Computed values

Fe2PbO4 (space group No. 227) / SevenNet-0 (machine-learned potential) (remark: not the ground state) / mean atomic volume: 13.4 Å^3/atom